Computed values

At the r²SCAN level, Y5P4S [Immm] shows a cell volume per atom of 22.6 Å³/atom. At the r²SCAN level, YSeCl [Pmmn] (remark: doubtful: it includes the strain energy of another functional's geometry) shows a formation energy from the elements of -2.41 eV/atom. According to PBEsol, RhZrHf4 [P4/mmm] (uniaxially strained by +1% along [001]) has a DOS within ~0.2 eV of E_F of 1.011 states/eV per atom, an E(ε) − E(0) of 0.236 meV/atom and an axial stress under uniaxial loading (tensile positive) of 0.659 GPa. At the GAM level, IrRu6 [R-3m] (on the lattice of IrCo6) shows a DOS within ~0.2 eV of E_F of 0.857 states/eV per atom. At the PET-OMat-S+D3(BJ) (machine-learned potential) level, SiTe2 [I4/mcm] shows a cell volume per atom of 34.2 Å³/atom. According to HSE06, UBa2Na2O2S4 [P-1] (uniaxially strained by +3.6% along [001]) has a unit-cell parameter a of 6.339 Å, a cell parameter along the b axis of 6.753 Å, a c of 7.075 Å, a mass per unit volume of 4.560 g/cm³, a mean nearest-neighbour distance of 2.453 Å and a shortest bond length from O to its first coordination sphere of 1.847 Å. According to PBEsol, Al5InSbAs5 [Pmm2] (remark: without LO-TO splitting) has a highest-frequency Γ mode without LO–TO splitting of 368 1/cm. According to PBEsol, K4Pt2Te3Se [Cm] (-0.8% biaxial strain in the (100) plane) (remark: doubtful) has a m_e* of 0.39 m₀.